Calculated properties

Ga2Na2GeO6 (C2/m, #12), vacant germanium site, in the growth that favours it most
functional: r2SCAN with HSE06 band edges
remark: further charges may be stable
defect formation energy E^f for a mid-gap Fermi level: 6.04 eV

La5Li5Si4N12 (P-4b2, #117), aluminum atom occupying a silicon lattice site
functional: r2SCAN with HSE06 band edges
remark: further charges may be stable
ZPL position for electron capture by a center of charge 0: 2.80 eV
reorganization energy for electron capture by the q = 0 defect: 0.58 eV
mean energy of the phonons coupled to electron capture by a center of charge 0: 60 meV
lower limit of the Huang-Rhys parameter for electron capture at q = 0: 9.6
classical barrier height E_b for radiationless electron capture at defect charge 0: 2.14 eV
emission maximum assuming radiative electron capture by a center of charge 0: 2.22 eV

CsSbF6 (R-3), self-trapped electron
functional: r2SCAN meta-GGA
E_trap: 1.34 eV
level position below the CBM: 3.29 eV
lattice deformation energy: 1.95 eV

Ba2GeSe2S2 (P2_1/m, #11), (001) surface, Ba termination above S, from the bulk band edges
functional: HSE06 hybrid DFT
electron affinity χ: 2.0 eV

monoclinic double perovskite CrSr2SbO6 (C2/m, #12), neutral vacant strontium site, Sr-rich
functional: r2SCAN+U
net moment change: 0.0 μ_B

Zn2BaO3 (Immm, #71), (010) surface, Zn2BaO3 termination above Zn2BaO3
functional: r2SCAN meta-GGA
γ_surf: 0.8 J m⁻²

scheelite-type MoCaO4, vacant oxygen site
functional: HSE06 hybrid DFT
remark: further charges may be stable
PL FWHM (300 K, electron capture, initial charge +2): 0.76 eV

TaScN2 (P6_3/mmc, #194), (10-11) surface, half a layer of Sc termination above Ta
functional: r2SCAN meta-GGA
γ_surf: 2.7 J m⁻²

ScY2N3 (P-3m1, #164), vacant scandium site, in the growth that favours it most
functional: r2SCAN with HSE06 band edges
defect formation energy E^f for a mid-gap Fermi level: 6.40 eV

CaF2 (Pnma, #62), scandium atom occupying a calcium lattice site
functional: HSE06 hybrid DFT
(0/1+) CTL above the VBM: 7.83 eV
(0/1+) CTL below the CBM: 2.19 eV
(1−/0) CTL above the VBM: 9.60 eV
(1−/0) CTL below the CBM: 0.42 eV

In4Ba3O9 (R32, #155), (10-11) surface, 2 O termination above Ba
functional: r2SCAN meta-GGA
γ_surf: 1.1 J m⁻²

ordered Ga0.75Al0.25N (Cm, #8), migration of the nitrogen vacancy, ion charge: -3, path: the easiest that leads in all three directions
functional: r2SCAN on a learned potential's paths
3D migration barrier: 3.41 eV

InBiSe3 (R3m, #160), antisite selenium on the bismuth sublattice, in the growth that favours it most
functional: r2SCAN+rVV10 with HSE06 band edges
defect formation energy E^f for a mid-gap Fermi level: 0.86 eV

ordered AgAlTe0.5Se1.5 (C2, #5), nitrogen atom occupying a selenium lattice site, site 2b at 0 0.74 0.5, in the growth that favours it most
functional: r2SCAN+rVV10 with HSE06 band edges
defect formation energy of the 0 charge state for E_F at the valence band edge: 3.22 eV
defect formation energy of the -1 charge state for E_F at the valence band edge: 3.31 eV

m-TaS3, neutral vacant tantalum site, site 2e at 0.34 0.25 0.04, Ta-rich
functional: r2SCAN+rVV10
E_form: 4.6 eV

ordered K1.5Na0.5ThO3 (C2/c, #15), holmium atom occupying a sodium lattice site, in the growth that favours it most
functional: r2SCAN with HSE06 band edges
remark: further charges may be stable
defect formation energy of the +2 charge state for E_F at the valence band edge: -5.30 eV
defect formation energy of the +1 charge state for E_F at the valence band edge: -0.95 eV

BeCu2SiTe4 (I-42m, #121), nitrogen atom occupying a tellurium lattice site, in the growth that favours it most
functional: r2SCAN+rVV10 with HSE06 band edges
defect formation energy E^f for a mid-gap Fermi level: 2.85 eV

CrB-type ZrSi, dilute boron atom occupying a silicon lattice site
functional: r2SCAN meta-GGA
ΔH_sol at saturation: 0.80 eV
ΔV on adding the solute: -8.2 Å³ per solute atom

SbSe2 (C2/m, #12)
functional: r2SCAN+rVV10
energy per unit area required to peel a layer from the bulk: 21.4 meV/Å^2
E_exf: 118 meV per atom
interlayer binding energy without relaxation of the isolated layer: 26.0 meV/Å^2

Y2(CO3)2(C2O4)·2H2O (Cmcm), (010) surface, ending in half a plane of O over C
functional: r2SCAN+rVV10
height of occupied surface states above the valence-band maximum (VBM): 0.48 eV
directionally averaged tensile surface stress: 0.3 N/m

Zr3PtSr4O12 (P-1, #2), (010) surface, O termination above O and Sr2PtZrO2, from the bulk band edges
functional: HSE06 hybrid DFT
electron affinity χ: 2.9 eV

Bi2Sc3Te (C2/m, #12), (131) surface, Bi2Sc3Te termination above Bi2Sc3Te
functional: r2SCAN+rVV10
vertical relaxation of surface bismuth (negative towards the centre of the slab): 0.25 Å
vertical relaxation of surface scandium (negative towards the centre of the slab): -0.24 Å
vertical relaxation of surface tellurium (negative towards the centre of the slab): 0.13 Å

TiFeRhAl (F-43m), C on Al's site, in the growth that favours it most
functional: r2SCAN with HSE06 band edges
remark: further charges may be stable
defect formation energy E^f for a mid-gap Fermi level: 6.10 eV

HfGe2O6 (C2/c, #15), (100) surface, O termination above Ge, O and O, from the bulk band edges
functional: r2SCAN meta-GGA
IP: 8.5 eV